Formula; Case; Method; Result
intermediate in the aqueous cleavage of the B-O bond of B(OH)2-OSi(OH)3 (a cluster model of borosilicate glass) by F⁻; "1 further explicit water, etchant at 1 mol/L, associative path; at this point: adduct"; ωB97M-V/SMD//B3LYP-D4; "Wiberg bond index (WBI) for the B-O bond to the departing group 0.76; intrinsic atomic orbital partial charge on the central boron atom 0.94 e; IAO partial charge of the leaving oxygen atom -0.93 e; B-F Wiberg bond order (new bond) 0.68"
second intermediate in the aqueous cleavage of the B-O bond of B(OH)2-OPO(OH)2 (a cluster model of borophosphosilicate glass) by H3PO4; "3 further explicit waters, etchant at 1 mol/L, associative path; at this point: adduct"; ωB97M-V/SMD//B3LYP-D4; "Wiberg bond index (WBI) for the B-O bond to the departing group 0.67; intrinsic atomic orbital partial charge on the central boron atom 0.89 e; IAO partial charge of the leaving oxygen atom -0.86 e"